According to GGA-PBEsol, Hf6C5 (110) [C2/m] (14.1 Å slab) (remark: doubtful: it includes the strain energy of another functional's geometry) has an E_surf of 3.04 J m⁻².

At the RPBE level, the (100) facet of YTaO4 (yttrium tantalate) [P21] (10.3 Å slab) (remark: doubtful: it includes the strain energy of another functional's geometry) shows an E_surf of 0.89 J m⁻².